First-principles data

[DFT-r2SCAN] HfZrTi₂N₄ in Cm, (1,1) superlattice: volumetric mass density = 8.122 g/cm³, average nearest-neighbour interatomic distance = 2.150 Å, lattice parameter a = 10.34 Å, lattice parameter b = 3.119 Å, c lattice constant = 5.425 Å, cell angle beta (conventional cell) = 99.91 deg
[DFT-PBEsol] GaZnSb in F4̄3m: volumetric mass density = 6.279 g/cm³, average nearest-neighbour interatomic distance = 2.805 Å, lattice parameter a = 6.477 Å, average nearest-neighbor distance around Ga (CN = 8) = 2.805 Å
[DFT-PBEsol] SnPbGe₂P₂As₂ in Cm, (2,2) superlattice: volumetric mass density = 6.654 g/cm³, average nearest-neighbour interatomic distance = 2.555 Å, lattice parameter a = 7.040 Å, lattice parameter b = 3.749 Å, c lattice constant = 25.93 Å, cell angle beta (conventional cell) = 95.08 deg
[DFT-PBEsol] CoNiPtCu₃ in P3m1, (1,1) superlattice: volumetric mass density = 11.71 g/cm³, average nearest-neighbour interatomic distance = 2.485 Å, lattice parameter a = 2.581 Å, c lattice constant = 12.37 Å, average nearest-neighbor distance around Ni (CN = 12) = 2.518 Å, average nearest-neighbor distance around Pt (CN = 12) = 2.628 Å
[DFT-PBEsol] Ba₂TeSe in P4/nmm, (2,2) superlattice: volumetric mass density = 5.133 g/cm³, average nearest-neighbour interatomic distance = 3.297 Å, lattice parameter a = 4.800 Å, c lattice constant = 13.51 Å, average nearest-neighbor distance around Te (CN = 6) = 3.425 Å, average nearest-neighbor distance around Se (CN = 6) = 3.354 Å
[DFT-r2SCAN] Ag₂InGaSe₄ in I4̄, (1,1) superlattice: volumetric mass density = 5.619 g/cm³, average nearest-neighbour interatomic distance = 2.504 Å, lattice parameter a = 6.079 Å, c lattice constant = 11.45 Å, average nearest-neighbor distance around In (CN = 4) = 2.607 Å, average nearest-neighbor distance around Ga (CN = 4) = 2.423 Å
[DFT-r2SCAN] Zn₄TeSeS₂ in Pm, (2,2) superlattice: volumetric mass density = 4.918 g/cm³, average nearest-neighbour interatomic distance = 2.395 Å, lattice parameter a = 6.879 Å, lattice parameter b = 3.996 Å, c lattice constant = 13.07 Å, cell angle beta (conventional cell) = 90.03 deg
[DFT-r2SCAN] HgPbMg₂Se₄ in P3m1, (3,3) superlattice: volumetric mass density = 5.344 g/cm³, average nearest-neighbour interatomic distance = 2.640 Å, lattice parameter a = 4.303 Å, c lattice constant = 44.89 Å, average nearest-neighbor distance around Hg (CN = 4) = 2.670 Å, average nearest-neighbor distance around Pb (CN = 4) = 2.953 Å
[DFT-PBEsol] HgSiN₂ in P3m1: volumetric mass density = 8.669 g/cm³, average nearest-neighbour interatomic distance = 1.851 Å, lattice parameter a = 3.100 Å, c lattice constant = 5.907 Å, average Si nearest-neighbor distance = 1.634 Å
[DFT-PBE] zinc-blende AlAs in F-43m: volumetric mass density = 3.594 g/cm³, average nearest-neighbour interatomic distance = 2.482 Å, lattice parameter a = 5.732 Å, average nearest-neighbor distance around As (CN = 4) = 2.482 Å; vs observed: density = 3.7 g/cm³, a = 5.661 Å (zincblende, 298 K)
[DFT-PBEsol] NbAl₅ in P6₃22: volumetric mass density = 3.927 g/cm³, average nearest-neighbour interatomic distance = 2.788 Å, lattice parameter a = 4.980 Å, c lattice constant = 8.969 Å, average nearest-neighbor distance around Nb (CN = 12) = 2.831 Å
[DFT-PBE] TiNbCuRuAl₄ in Pmm2, (1,1) superlattice: volumetric mass density = 5.641 g/cm³, average nearest-neighbour interatomic distance = 2.662 Å, lattice parameter a = 3.739 Å, lattice parameter b = 3.962 Å, c lattice constant = 8.212 Å, average nearest-neighbor distance around Ru (CN = 12) = 2.773 Å